Calculated properties

| Formula | Space group | Functional | Lowest optical phonon frequency at Γ (imaginary shown as negative) [cm-1] |
|---|---|---|---|
| tetragonal C2TaV | P4/mmm | PBE | 197.4 |
| monoclinic MoSeTe | Cm | PET-OMAD-S+D3(BJ) (machine-learned potential) | 32.39 |
| monoclinic In2N4ScY | Cm | SevenNet-0 (machine-learned potential) | 107.8 |
| tetragonal HfN3Zr2 | I4/mmm | MACE-MPA-0 (machine-learned potential) | 106.6 |
| monoclinic AgBi2BrS3 | P21/m | PBEsol | 26.73 |
| hexagonal NbP3Ta2 | P-62m | PBEsol | 143.2 |
| rhombohedral As4Ga2In3P | R3m | PBE | 33.01 |
| rhombohedral Al4GaPSb4 | R3m | MACE-MPA-0+D3(BJ) (machine-learned potential) | 36.01 |